Simulation summary

Compound & Symmetry & Case & Theory & Remark & Result \\
\hline
Ge3SSeTe4 & P3m1, No. 156 & on the lattice of Hf3SSeTe4 & LDA & - & mean density of states in a window of roughly ±0.2 eV centred on EF 0.763 states/eV per atom \\
Cu2HgTiS4 & I-42m, No. 121 & - & PBEsol & - & lowest zone-centre optic mode frequency (negative when imaginary) 42.48 cm⁻¹ \\
Zn4GaGe & Pmmm, No. 47 & - & PET-OMat-S (machine-learned potential) & doubtful: it relaxed to a cell whose proportions differ from the given one's by over 8% & lowest zone-centre optic mode frequency (negative when imaginary) 23.01 cm⁻¹ \\
Li3In & Fm-3m, No. 225 & at 3 GPa & AM05 & - & volume 16 A^3/atom \\
CSe2 & Cmce, No. 64 & at 6 GPa & HSE06+D3 & - & calculated min. direct gap 1.800 eV \\
CuAgGa2Br8 & C2, No. 5 & at 3 GPa & PBEsol & - & calculated bandgap 1.8 eV \\
Cd2AlAsN4 & Pmn21, No. 31 & - & PET-OMat-S (machine-learned potential) & - & bulk elastic modulus 137 GPa \\
Ba2SrInO & P4/mmm, No. 123 & - & MS-PBEl & - & volume 32 A^3/atom \\
Cu3AlS4 & I-42m, No. 121 & +2.25% uniaxial strain along [001], other dimensions held & r2SCAN & - & lowest zone-centre optic mode frequency (negative when imaginary) 97.79 cm⁻¹ \\
Cs2SrPb2Se4 & C2/m, No. 12 & -1% biaxial strain in the (001) plane & PBEsol & without LO-TO splitting & ω_max(Γ) 176 cm⁻¹ \\
CaCo3B & Pm-3m, No. 221 & - & PBEsol & - & lowest zone-centre optic mode frequency (negative when imaginary) 61.49 cm⁻¹ \\
LuCuGe & P63/mmc & - & PET-OMAD-S (machine-learned potential) & - & formation energy from the elements -0.6 eV per atom \\
ZrNb2Si6 & C222, No. 21 & - & MS1 & - & mean density of states in a window of roughly ±0.2 eV centred on EF 0.218 states/eV per atom \\
AlS & R-3m, No. 166 & on the lattice of GaS & HSE06 & - & calculated bandgap 2.0 eV \\
CdZn4S3Te2 & R3m, No. 160 & -1.5% biaxial strain in the (11-20) plane & HSE06 & without LO-TO splitting & ω_max(Γ) 338 cm⁻¹ \\
ZrTi2B6 & R-3m, No. 166 & - & PBEsol & without LO-TO splitting & ω_max(Γ) 889 cm⁻¹ \\
NiAg & R-3m, No. 166 & - & PET-OMat-S (machine-learned potential) & - & lowest zone-centre optic mode frequency (negative when imaginary) 56.36 cm⁻¹ \\
SrSn4Se2S3 & Imm2, No. 44 & - & vdW-DF2 & - & volume 30 A^3/atom \\
LaTaSi3 & P63/mmc, No. 194 & - & PET-OMAD-S (machine-learned potential) & - & Hill-averaged shear modulus GH 69.47 GPa; Young's modulus (Voigt–Reuss–Hill average) 175.6 GPa; C11 237.3 GPa; C12 94.69 GPa; C13 58.05 GPa; C33 223.5 GPa \\
AgBO2 & I-42d, No. 122 & - & PBEsol & - & lowest zone-centre optic mode frequency (negative when imaginary) 105.4 cm⁻¹ \\
ScInBiO2 & I4mm, No. 107 & - & PBEsol & - & volume 18 A^3/atom \\
MgCdZnS3 & P3m1 & -2.4% biaxial strain in the (0001) plane & r2SCAN & - & volume 22 A^3/atom \\
BaMgSO & Cmcm, No. 63 & - & AM05 & - & directionally averaged hole effective mass (harmonic mean) 0.770 mₑ \\
KRb2Sc3Te6 & Cm, No. 8 & - & PBEsol & - & formation energy from the elements -1.2 eV per atom \\
TiSeTe & F-43m & - & PET-OMAD-S (machine-learned potential) & - & volume 24 A^3/atom \\
MoCo2 & Cmcm, No. 63 & at 10 GPa & PBEsol & - & mean density of states in a window of roughly ±0.2 eV centred on EF 1.064 states/eV per atom \\
Zn4SnGeO8 & F-43m, No. 216 & - & PET-MAD-S 1.6 (machine-learned potential) & - & Hill-averaged shear modulus GH 57.88 GPa; Young's modulus (Voigt–Reuss–Hill average) 156.2 GPa; C11 222.6 GPa; C12 148.1 GPa; C44 77.85 GPa; Poisson's ratio (Hill) 0.349 \\
TaFeIr2 & I-4m2, No. 119 & - & r2SCAN & not the ground state & mean density of states in a window of roughly ±0.2 eV centred on EF 0.591 states/eV per atom; average electron speed at the Fermi level 3.306 10⁵ m/s; spin polarization ratio near the Fermi energy -26.02 %; maximum spin magnetic moment on a single atom 3.028 μ_B \\
LiCuGa2Se4 & I-42m & - & BEEF-vdW & - & directionally averaged hole effective mass (harmonic mean) 0.353 mₑ \\
In5N3P2 & R-3m & - & PET-OMAD-S (machine-learned potential) & - & formation energy from the elements 0.2 eV per atom \\
BaPdGe3 & I4mm, No. 107 & -3% uniaxial strain along [110] & r2SCAN & - & calculated bandgap 0.0 eV \\
MgTiRhIn & F-43m, No. 216 & - & r2SCAN & - & lowest zone-centre optic mode frequency (negative when imaginary) 154.4 cm⁻¹; average lattice thermal conductivity at room temperature 4.845 W m⁻¹ K⁻¹; Tr(κL)/3 at room temperature with zero isotopic mass variance 4.871 W m⁻¹ K⁻¹ \\